Calculated properties

- free-standing (1̄01) slab of monoclinic (P21/c) HfO₂ with 8 cation layers, 3 O_ads (peroxide)/35 Å² on each face: r2SCAN+rVV10 (remark: not checked against measurements) mean bond length of peroxide O bound to 3 cations (at the surface) 2.20 Å, mean Bader charge of peroxide O bound to 3 cations (at the surface) -0.76 e
- substrate-free Hf₀.₅Zr₀.₅O₂ film with a thickness of 8 cation layers, cut parallel to the (110) plane of the polar Pca21 crystal, polar c axis, alternating Hf and Zr planes, 3 O adsorbed as peroxide on each surface per 37 Å² cell: r2SCAN+rVV10 (remark: not checked against measurements) mean bond length of peroxide O bound to 3 cations (at the face with the lower vacuum level) 2.22 Å, mean Bader charge of peroxide O bound to 3 cations (at the face with the lower vacuum level) -0.78 e